Simulation summary

rhombohedral moly disulfide, Hᵢ by DD-RSH-CAM → distance from the H atom to its nearest neighbour, S (charge +1) 1.36 Å, distance from the H atom to its nearest neighbour, S (charge 0) 1.38 Å, distance from the H atom to its nearest neighbour, S (charge -1) 1.41 Å